Computed values

Calculations on In7P2AsSb4 (space group R3m) with r2SCAN meta-GGA yield a lowest optical phonon at the zone centre (negative if imaginary) of 22.56 cm⁻¹, a mean lattice thermal conductivity at 300 K of 9.810 W/(m K), a lattice thermal conductivity across the c axis at 300 K of 10.48 W/(m K) and a mean lattice thermal conductivity at 300 K with a single isotope of each element of 9.848 W/(m K).
Calculations on trigonal Fe2PdAl3 (space group P-3m1) with MS-B86bl yield a theoretical band gap of 0.00 eV.
With HSE06 hybrid DFT, we obtain for hexagonal Ti3AsN (space group P63/mmc) a theoretical band gap of 0.00 eV.
Calculations on rhombohedral Pb4SnTe5 (space group R-3m) (-3% biaxial strain in the (0001) plane) with DFT (PBEsol) yield a theoretical band gap of 0.00 eV. Experiment gives Pb0.8Sn0.2Te (alloy, Fm-3m) a band gap of 0.21 eV (300 K, p-type, electrolyte contact, near-surface region, capacitance-voltage extrapolation).
With MACE-MPA-0 (machine-learned potential), we obtain for orthorhombic Be2PN3 (space group Cmc21) a bulk modulus of 209 GPa.
Calculations on trigonal HfV3Ga2N2 (space group P3m1) with SevenNet-0 (machine-learned potential) yield a shear modulus (Hill average) of 43.77 GPa, a Young's modulus (Hill average) of 119.8 GPa, an elastic constant C11 of 212.2 GPa, an elastic constant C12 of 134.8 GPa, an elastic constant C13 of 125.7 GPa and an elastic constant C33 of 178.9 GPa.
With DFT (PBEsol), we obtain for monoclinic La4S2TeSeH4 (space group C2/m) a volume of 18.8 Å³/atom.
Calculations on B3PAsSb (space group P3m1) with DFT (PBEsol) yield a transverse speed of sound in a polycrystal of 4.770 km/s and an elastic Debye temperature of 643.1 K.
Calculations on orthorhombic InAlAsBi (space group Pmmn) with r2SCAN meta-GGA (remark: doubtful: the cells may differ in a second way, such as a distortion that only some of them made, so their differences needn't come from the stated change) yield a density of states within about 0.2 eV of the Fermi level of 0.308 states/eV per atom.
With DFT (PBEsol), we obtain for tetragonal TaSiBi (space group P4/nmm) (remark: without LO-TO splitting) a top optical phonon of 354 cm-1.
With DFT (PBEsol), we obtain for tetragonal MnAg2SnTe4 (space group I-42m) (remark: without LO-TO splitting) a top optical phonon of 207 cm-1.
With PET-OMat-S (machine-learned potential), we obtain for Heusler Co2FeSi a volume of 11.1 Å³/atom.
With AM05, we obtain for wurtzite silicon carbide (+3.6% shear strain between [11-20] and [1-100]) an energy relative to the unstrained cell of 8.210 meV/atom and a shear stress of 7.067 GPa.
With HISS, we obtain for trigonal CsCdBiBr6 (space group P312) a theoretical band gap of 4.73 eV.
With HSE06 hybrid DFT, we obtain for CdGeSe2 (space group P4/mmm) a lowest optical phonon at the zone centre (negative if imaginary) of -121.0 cm⁻¹.
Calculations on tetragonal CuNb2Sb3 (space group P-4m2) with r2SCAN meta-GGA yield an energy of formation of -0.22 eV/atom.
Calculations on hexagonal Zr3W3Ge2Si (space group P-62m) with HSE06 hybrid DFT (remark: without LO-TO splitting) yield a top optical phonon of 427 cm-1.
Calculations on Hf2Ta3Pt (space group R-3m) with DFT (PBEsol) yield a volume of 18.7 Å³/atom.
With HSE06 hybrid DFT, we obtain for orthorhombic Ti2GeSi2 (space group Immm) a density of states within about 0.2 eV of the Fermi level of 0.197 states/eV per atom.
With DFT (PBEsol), we obtain for orthorhombic Cd2Zn2STe3 (space group Pmm2) (remark: doubtful) a static permittivity of 11.9.
Calculations on Pb2SbI (space group R-3m) with PET-OMAD-S (machine-learned potential) yield an elastic constant C44 of 23.71 GPa, a Poisson's ratio (Hill average) of 0.325, a longitudinal speed of sound in a polycrystal of 2.534 km/s, a transverse speed of sound in a polycrystal of 1.289 km/s and an elastic Debye temperature of 132.0 K.
Calculations on triclinic Cs2Bi2O5 (space group P1) with r2SCAN meta-GGA yield a mean electronic relative permittivity of 3.661 and a long-wavelength refractive index (mean over directions) of 1.913.
With r2SCAN meta-GGA, we obtain for orthorhombic V3MoSi2Ge2 (space group Pmm2) a volume of 14.0 Å³/atom.
With optB88-vdW, we obtain for tetragonal KAuC2 (space group P42/mmc) a lowest optical phonon at the zone centre (negative if imaginary) of 21.26 cm⁻¹.